a-InGaZnO$_{4}$ (low density, 5.53 g/cc), O vacancy holding one H (charge 0; as H on metal; the missing O was bonded to 2 In and 1 Zn; nearest metals Zn at 1.9 Å, In at 2.2 Å, In at 2.2 Å, In at 3.2 Å and Zn at 3.2 Å) by HSE06 (remark: not checked against measurements; a learned potential made the glass; it may ionize in a larger cell) -> energy relative to the mean of the two neighbouring charge states (positive if this form is never stable) 0.07 eV